Computed values

MgHfF₆ (magnesium hafnium fluoride) [P3̄1c]
functional: SCAN
remark: doubtful: it includes the strain energy of another functional's geometry
formation energy: -4.03 eV/atom

Y₃Rh₂CuIn₃ intermetallic [P6̄2m]
functional: r2SCAN meta-GGA
calculated band gap: 0.00 eV

CaZn intermetallic [Pm3̄m]
functional: PBEsol+D3(BJ)
density of states within about 0.2 eV of the Fermi level: 0.632 states/eV per atom
mean Fermi velocity: 6.278 10⁵ m/s
shear modulus (Hill average): 27.18 GPa
Young's modulus (Hill average): 67.29 GPa
elastic constant C11: 63.73 GPa
elastic constant C12: 32.28 GPa

Pb2CdSnTe4 [R3m]
functional: HSE06 hybrid DFT
calculated band gap: 0.55 eV

Pb₃ZnTe₄ (lead zinc telluride) [P4̄3m]
functional: HSE06 hybrid DFT
calculated band gap: 0.34 eV

RuGeO₄ [Cmmm]
functional: DFT (PBEsol)
volume: 10.0 Å³/atom

CaP₂O₄ [I4/mmm]
functional: r2SCAN meta-GGA
remark: doubtful: two programs disagree under PBEsol
lattice constant c: 18.09 Å

NbV₂Si₆ (niobium vanadium silicide) [C222]
functional: DFT (PBEsol)
volume: 13.2 Å³/atom

Cr3CoAl4 [P4/mmm]
functional: WC
net magnetic moment: 0.95 μB/atom

Cr₄BC [I422]
functional: MACE-MPA-0 (machine-learned potential)
elastic constant C44: 215.1 GPa
Poisson's ratio (Hill average): 0.247
longitudinal speed of sound in a polycrystal: 9.317 km/s
transverse speed of sound in a polycrystal: 5.403 km/s
elastic Debye temperature: 860.1 K

Cu₂GaVS₄ (copper gallium vanadium sulfide) [I4̄]
functional: r2SCAN meta-GGA
remark: doubtful
hole mass (harmonic mean over directions): 1.130 m_e

Co₆SiGe₃ [Cm]
functional: OFR2
remark: doubtful: the average over energy may be far from the value at the Fermi level itself, and can even change the other way
density of states within about 0.2 eV of the Fermi level: 0.422 states/eV per atom

CdCu₇S₅Se₃ [P3m1]
functional: r2SCAN meta-GGA
volume: 19.2 Å³/atom

Mo3Se2S2 [C2/m]
functional: r2SCAN meta-GGA
formation energy: -0.60 eV/atom

Co6Ni2SiGe3 [P3m1]
functional: r2SCAN meta-GGA
net magnetic moment: 0.42 μB/atom

Cu₃BiSe₄ (copper bismuth selenide) [I4̄2m]
functional: DFT (PBEsol)
density of states within about 0.2 eV of the Fermi level: 0.602 states/eV per atom